Task: estimate the HSE03 result for sodium tetrafluoroaurate (I4/mcm).
Answer: theoretical band gap E_g 3.9 eV